Simulation summary

Compound  Symmetry  Theory  Heat of formation [eV atom⁻¹]
ZrTeS2  Pm  rev-vdW-DF2  -1.1